Calculated properties

At the strained cells' stresses (r2SCAN+rVV10) level, PbTeO$_3$ (#76) shows a longitudinal modulus, as AMSET was given it of 78 GPa.